Computed values

| Compound | Case | Theory | Remark | E$_{seg}$ of Ca from mid-film, negative = favorable [eV per Ca] |
|---|---|---|---|---|
| unsupported (101) nanosheet comprising 6 cationic layers of t-Hf$_{0.5}$Zr$_{0.5}$O$_{2}$ (P42/nmc) | orientation referred to a 3.6 × 3.6 × 5.2 Å cell, alternate Hf and Zr planes, clean slab, 1 Ca replacing Hf and 1 O vacancy per 45 Å² lateral cell, dopants at the surface cation layer | r²SCAN on r²SCAN+rVV10 geometries | the same calculation in r2SCAN+rVV10 missed its lab check; the doped film is only metastable; the doped film is only metastable with the dopants in the middle; includes a rearrangement of a face with the dopants in the middle | -1.390 |